Calculated properties

optB88-vdW//rev-vdW-DF2 run on reaction W((CH3)3CN)2(N(CH3)2)2(g) + 6 H2O2(g) → W(s) + 12 CO(g) + 21 H2(g) + 2 N2(g) (remark: this method missed its lab check, putting depositions too far uphill) finished: ΔE_elec of reaction = 4.62 eV, reaction free energy at 200 °C with each gas at 1 bar = -18.19 eV, reaction free energy at 300 °C with each gas at 1 bar = -21.91 eV, reaction free energy at 400 °C with each gas at 1 bar = -25.66 eV
optB88-vdW//rev-vdW-DF2 run on reaction 5 MoO2Br2(g) + 18 SiH3N(CH3)2(g) → Mo5Si3(s) + 18 CH3NCH2(g) + 5 SiBr2(g) + 10 SiO(g) + 36 H2(g) (remark: this method missed its lab check, putting depositions too far uphill) finished: ΔE_elec of reaction = 39.28 eV, reaction free energy at 200 °C with each gas at 1 bar = 6.12 eV, reaction free energy at 300 °C with each gas at 1 bar = 0.21 eV, reaction free energy at 400 °C with each gas at 1 bar = -5.75 eV
rev-vdW-DF2 run on reaction Rh(acac)(cod)(g) + BH3(g) → Rh(s) + BH2OC(CH3)(CHC(CH3)(O))(g) + 19/20 CHCCHCHCCH(g) + 23/10 CH4(g), acac: acetylacetonate, cod: 1,5-cyclooctadiene (remark: this method missed its lab check, putting depositions too far uphill) finished: ΔE_elec of reaction = 0.85 eV, reaction free energy at 200 °C with each gas at 1 bar = -1.41 eV, reaction free energy at 300 °C with each gas at 1 bar = -1.84 eV, reaction free energy at 400 °C with each gas at 1 bar = -2.27 eV
rev-vdW-DF2 run on reaction NiCp2(g) → Ni(s) + 5/3 C6H6(g) (remark: this method missed its lab check, putting depositions too far uphill) finished: ΔE_elec of reaction = -2.31 eV, reaction free energy at 200 °C with each gas at 1 bar = -2.57 eV, reaction free energy at 300 °C with each gas at 1 bar = -2.63 eV, reaction free energy at 400 °C with each gas at 1 bar = -2.69 eV
RPBE//rev-vdW-DF2 run on the reaction NiCp(NO)(g) + 2 SiH4(g) → NiSi2(s) + 1/2 CpH(g) + 5/4 C2H4(g) + NH3(g) + H2O(g) (remark: this method missed its lab check, putting depositions too far uphill) finished: ΔE_elec of reaction = -4.27 eV, reaction free energy at 200 °C with each gas at 1 bar = -4.28 eV, reaction free energy at 300 °C with each gas at 1 bar = -4.39 eV, reaction free energy at 400 °C with each gas at 1 bar = -4.50 eV
optB88-vdW//rev-vdW-DF2 run on reaction 2 MoO2F2(g) + 3/2 CH3CH2I(g) → Mo(s) + MoOF4(g) + 3 CO(g) + 3 H2(g) + 3/2 HI(g) (remark: this method missed its lab check, putting depositions too far uphill) finished: ΔE_elec of reaction = 6.00 eV, reaction free energy at 200 °C with each gas at 1 bar = 2.09 eV, reaction free energy at 300 °C with each gas at 1 bar = 1.45 eV, reaction free energy at 400 °C with each gas at 1 bar = 0.80 eV
optB88-vdW//rev-vdW-DF2 run on the reaction Ti(N(CH3)2)2Cl2(g) + 2 SiH3N(CH3)2(g) → TiSi2(s) + 4 CH3NCH2(g) + 4 H2(g) + 2 HCl(g) (remark: this method missed its lab check, putting depositions too far uphill) finished: ΔE_elec of reaction = 7.61 eV, reaction free energy at 200 °C with each gas at 1 bar = 2.55 eV, reaction free energy at 300 °C with each gas at 1 bar = 1.67 eV, reaction free energy at 400 °C with each gas at 1 bar = 0.78 eV
RPBE//rev-vdW-DF2 run on reaction 3 HfCpCl3(g) + 5 NH3(g) → Hf3N4(s) + 3 CpH(g) + 3/2 H2(g) + 1/2 N2(g) + 9 HCl(g) (remark: this method missed its lab check, putting depositions too far uphill) finished: ΔE_elec of reaction = 10.63 eV, reaction free energy at 200 °C with each gas at 1 bar = 6.01 eV, reaction free energy at 300 °C with each gas at 1 bar = 5.33 eV, reaction free energy at 400 °C with each gas at 1 bar = 4.66 eV